First-principles data

LAK on r2SCAN geometries predicts that a Ga atom (neighbours O at 1.88, 1.92, 1.96 and 1.97 Å; H at 1.68 Å; nearest metal Zn at 2.78 Å; 1.68 Å from the defect) at an O vacancy with one H 2.3 Å away (charge 0; as H on metal; the missing O was bonded to 3 Ga; the metals nearest to the vacant site are Ga at 1.8 Å, Ga at 2.0 Å, Ga at 2.2 Å, Ga at 3.1 Å and Zn at 3.4 Å) in amorphous Ga-Zn oxide (Ga:Zn = 5:1) (remark: not checked against measurements; a learned potential made the glass; the isotropic part lacks core polarization; this form is never the stable one in HSE06) has a ⁶⁹Ga isotropic hyperfine coupling constant of -56.7 MHz, a ⁶⁹Ga principal HFCC (smallest in magnitude) of -46.7 MHz, an intermediate-magnitude principal value of the ⁶⁹Ga hyperfine tensor of -61.0 MHz and a largest-magnitude principal value of the ⁶⁹Ga hyperfine tensor of -62.4 MHz. LAK on r2SCAN geometries gives a Ga atom (neighbours O at 1.81, 1.82, 1.88 and 1.90 Å; nearest metal Zn at 2.83 Å; 3.18 Å from the defect) at an O vacancy (charge +1; the missing O was bonded to 1 Ga and 3 Zn; nearest metals Ga at 1.7 Å, Zn at 2.0 Å, Zn at 2.6 Å, Zn at 2.8 Å and Ga at 3.2 Å) in amorphous Ga-Zn mixed oxide with a molar Ga-to-Zn ratio of 1:5 (remark: not checked against measurements; a learned potential made the glass; the isotropic part lacks core polarization; this form is never the stable one in HSE06) a ⁶⁹Ga isotropic hyperfine coupling constant of -28.1 MHz, a ⁶⁹Ga principal HFCC (smallest in magnitude) of -26.9 MHz, an intermediate-magnitude principal value of the ⁶⁹Ga hyperfine tensor of -28.5 MHz and a largest-magnitude principal value of the ⁶⁹Ga hyperfine tensor of -28.8 MHz.